First-principles data

Q: What does DFT (r2SCAN) give for half-Heusler SnRhNb?
A: The distance to the next valence band is 1.28 eV.

Q: What does r2SCAN+rVV10 give for C10H15N3OS (space group P-1)?
A: The volume is 9.1 Å³ per atom.

Q: What does DFT (r2SCAN) give for AuAgBa2 (space group Pmc21)?
A: The resistivity times mean free path along worst axis is 33.9 ×10⁻¹⁶ Ω m².

Q: What does DFT (r2SCAN) give for Sn2AgSr (space group Cmcm)?
A: The field gradient Vzz (Sn) is 10.3 ×10²¹ V/m² and the field gradient's asymmetry (Sn) is 0.88.

Task: estimate the DFT (r2SCAN) result for AgPdO2 (space group P2/m).
Answer: electron density of states mass 2.0 m_e, effective density of conduction states at 300 K 7.2e+19 per cm³, distance to the next conduction band 0.88 eV, hole mass 1.4 m_e, hole density of states mass 2.1 m_e and effective density of valence states at 300 K 7.6e+19 per cm³

Q: What does DFT (r2SCAN) give for Rh5Hf6Mg (space group Immm)?
A: The permittivity at 633 nm (ε1) is -2.2 and the permittivity at 633 nm (ε2) is 13.

Task: estimate the r2SCAN shifted to the HSE06 gap result for W2Li2O7 (space group P-1).
Answer: onset of direct absorption at 1 per μm 5.24 eV, computed onset above band gap 0.10 eV, onset of direct absorption at 10 per μm 5.44 eV, direct absorption at 589 nm 0.00 per μm and efficiency of an ideal solar cell 0.5 μm thick by direct absorption 0.0 %

Task: estimate the r2SCAN+rVV10 result for C16H14N2O2S (space group P-1).
Answer: volume 9.6 Å³ per atom

Task: estimate the DFT (r2SCAN) result for Ga8Pd4Ca (space group I4/mmm) (remark: metallic, and in good metals electrons carry most of the heat).
Answer: bulk over shear modulus 2.33, longitudinal sound speed 4.64 km/s, transverse sound speed 2.43 km/s, mean sound speed 2.71 km/s, Debye temperature 319 K and minimum lattice thermal conductivity 0.82 W/(m K)

Q: What does DFT (r2SCAN) give for ScAg2Si2 (space group I4/mmm)?
A: The mean Bader basin volume (Sc) is 12.5 Å³, the mean Bader basin volume (Ag) is 18.4 Å³ and the mean Bader basin volume (Si) is 18.9 Å³.

Q: What does DFT (r2SCAN) give for GaNa6P3 (space group P-1)?
A: The hole mass (at 6° from a) is 1.3 m_e and the hole mass (at 10° from the normal to the ac plane) is 3.0 m_e.

Q: What does r2SCAN+U give for CrNiMg14O16 (space group Pmmm)?
A: The bulk over shear modulus is 1.36, the longitudinal sound speed is 9.23 km/s, the transverse sound speed is 5.62 km/s, the mean sound speed is 6.21 km/s, the Debye temperature is 877 K and the minimum lattice thermal conductivity is 2.6 W/(m K).